First-principles data

Task: estimate the r2SCAN meta-GGA result for a neutral platinum-on-zinc antisite (Pt_{Zn}) in LaPt2Zn4 in #136 (28-atom simulation cell).
Answer: average displacement of first-nearest-neighbor atoms away from the defect site 0.009 Å and largest host-atom relaxation distance 0.282 Å

Q: What does DFT (PBEsol) give for Ba4Cu4Co2O4SeS3 in #38?
A: The mean bond length at the Se site for 4-fold coordination is 2.471 Å.